DFT results

## low-density amorphous InGaZnO₄ (5.53 g/cm³), O atom (bonded to 1 Ga and 3 Zn; 2.78 Å from the defect) at an O vacancy (charge 0; the missing O was bonded to 2 In and 1 Ga; nearest metals In at 1.5 Å, Ga at 1.7 Å, In at 2.5 Å, Zn at 3.2 Å and In at 3.5 Å)
r2SCAN results
remark: such values missed their lab check; a learned potential made the glass
NQCC C_Q for ¹⁷O: -2.26 MHz
quadrupolar asymmetry: 0.14